With r2SCAN, we obtain for Co₂BeSi (Fm3̄m) a V/N of 9 Å³ per atom. With HSE06, with a core hole, we obtain for LaAl3Sn2O8 (Pn-3m) (element: O) a HSE06 range of O 1s core-level binding energies over all sites of 0.52 eV. Calculations on PtNbO2 (P-6m2) with r2SCAN yield a formation energy per atom of -1.8 eV per atom. Calculations on Tl2RuO4 (Pnma) with r²SCAN+U yield a theoretical lowest direct bandgap of 1.41 eV. With r2SCAN, we obtain for BaSrHgSn (P4/nmm) a density ρ of 6.47 g/cm^3, a ΔE vs. competing phases of -5 meV/atom and a cohesive energy E_c of 2.64 eV per atom. Calculations on Sb2S3 (R-3m) with r²SCAN+D4 yield a density ρ of 4.60 g/cm^3 and a ΔE vs. competing phases of 77 meV/atom. In experiments on Sb2S3 (stibnite, Pnma), the density is 4.56 g/cm³. Calculations on Ta₂W₃Si₁₀ (C2/m) with Meep, on r²SCAN yield an ER of the wire-grid polarizer (WGP) at 365 nm of 54.6 dB and a transmission of the wire grid at 365 nm of 56 %. With r2SCAN, we obtain for BaLa₄Ti₄O₁₅ (P3̄) a density ρ of 6.11 g/cm^3, a ΔE vs. competing phases of 21 meV/atom and a cohesive energy E_c of 6.88 eV per atom. With r²SCAN+rVV10, we obtain for Ga3Mo2S7 (P-6) (temperature: 300) a r2SCAN BTE lattice thermal conductivity along c at 300 K of 1.54 W/m·K. Calculations on Ta₃Rh₃Sb₄ (I4̄3d) with r2SCAN yield a K_0 of 165 GPa. Calculations on the (011̄8) surface plane of rhombohedral BN with r²SCAN+rVV10 (remark: may be polar) yield a specific surface energy of 3.2 J/m2. With r2SCAN, we obtain for ThCoBi (F4̄3m) a shear modulus G of 49 GPa and a Young's modulus of 128 GPa. With PBEsol, we obtain for Y₂W₃O₁₂ (P1̄) (temperature: 300) a lattice thermal conductivity κ_l parallel to c at T = 300 K from Boltzmann transport calculations with the PBEsol functional of 1.29 W/m·K. With r2SCAN, we obtain for the (101̄0) surface plane of TiRe₅O₁₈ (P3̄m1) an E_vac − E_F of 6.2 eV. With r2SCAN, we obtain for SrAg₆Al₄Ge₂O₁₂ (Cm) a smallest eigenvalue of the plasma frequency tensor of 0.32 eV, a ratio of the second-largest to the largest principal plasma energy of 1, a flat-surface solar absorptance of 54 %, a visible light transmittance of a film 10 nm thick of 88 %, a Q_LSP (−ε′/ε″) at 633 nm of 0.00 and a R at 633 nm of 44 %. With r2SCAN, we obtain for Tm₄As₃S₃ (P4mm) a density ρ of 7.78 g/cm^3, a ΔE vs. competing phases of 68 meV/atom and a DOS at E_F of 0.13 per eV per atom. Calculations on Ta₃SiO₆ (R3̄m) with r2SCAN yield a V/N of 14 Å³ per atom. With r²SCAN+U with independent particles and r²SCAN+U's gap, we obtain for LuCuO₃ (Pbcm) a variation of the optical absorption onset with polarisation of 0.02 eV, a high-frequency dielectric constant ε_∞ in the independent-particle approximation of 7.91, a linear absorption coefficient at a wavelength of 589 nm of 41.35 per μm and a theoretical maximum solar cell efficiency for a film 50 nm thick of 15.0 %. With r²SCAN+rVV10, we obtain for Ba₃LaZr₂Ti₂N₈ (Pm) a smallest eigenvalue of the plasma frequency tensor of 1.23 eV, a ratio of the second-largest to the largest principal plasma energy of 0.91, a flat-surface solar absorptance of 75 %, a visible light transmittance of a film 10 nm thick of 75 %, a Q_LSP (−ε′/ε″) at 1550 nm of 0.88 and a R at 1550 nm of 50 %. With r2SCAN, we obtain for cristobalite-type BAsO4 (I-4) (temperature: 300) a lattice thermal conductivity along the most conductive direction at 300 K (BTE, r2SCAN) of 44.71 W/m·K, an average lattice thermal conductivity κ_L at 300 K without isotope scattering (Boltzmann transport equation, r2SCAN) of 42.34 W/m·K, a τ_4ph⁻¹/τ_tot⁻¹ for heat-carrying modes (r2SCAN-BTE, T = 300 K) of 11.0 %, a phonon MFP at 50% of cumulative κ_L at 300 K from the Boltzmann transport equation with r2SCAN of 82.7 nm, a lattice thermal conductivity κ_a at 300 K from r2SCAN BTE calculations of 44.71 W/m·K and a κ_lat,b (300 K, BTE, r2SCAN) of 44.71 W/m·K. With HSE06, we obtain for Pb₅Cu₂Se₆ (Cm) a V/N of 27 Å³ per atom. With r²SCAN+U, we obtain for Bi₃Ni₂TaO₉ (P3c1) a net magnetic moment μ of 0.0 μB per atom. Calculations on AgScS2 (R-3m) with HSE06 yield a theoretical E_gap of 2.5 eV. With r2SCAN, we obtain for KBaBiWO₆ (Cm) a theoretical lowest direct bandgap of 2.46 eV.